## Ti4GeSi3 (P21/m), dilute As solute
r2SCAN meta-GGA results
remark: it replaces Ge
solution enthalpy at the solid solubility limit: 0.65 eV
volume difference relative to the pure host: -0.3 Å³ per solute atom

## beta-WB (Cmcm), dilute Rh solute
r2SCAN meta-GGA results
remark: it replaces W
solution enthalpy at the solid solubility limit: 0.76 eV
volume difference relative to the pure host: -0.3 Å³ per solute atom

## C14 Laves phase TiFe2 (P63/mmc), dilute Cu solute
r2SCAN meta-GGA results
remark: it replaces Fe
solution enthalpy at the solid solubility limit: 0.42 eV
volume difference relative to the pure host: -0.5 Å³ per solute atom

## Sc5S6 (C2/m), dilute Rh solute
r2SCAN meta-GGA results
remark: it replaces S
solution enthalpy at the solid solubility limit: 1.38 eV
volume difference relative to the pure host: -3.0 Å³ per solute atom